| crystal | system | theory | remark | C 1s core-level binding energy shift ΔEB referenced to C bonded to O and 2 C in the free Hacac molecule (1.25, 1.43 and 1.50 Å from its heavy neighbors) [eV] |
|---|---|---|---|---|
| dried a-SiO₂ with strained, exposed Si atoms and 1.4 free OH groups per nm² | C atom (bonded to O and 2 C; one of 2 alike) of intact adsorbed acetylacetone (enol), coverage 0.69 per nm² | HSE06 ΔSCF on r²SCAN+rVV10 geometries | not checked against measurements; one small patch, and a learned potential made the glass; the surface is metastable, as it has a lower form; at best metastable, as a reacted form is lower; less sure, as electrons probably drifted into a level that the hole pulls down | 0.96 |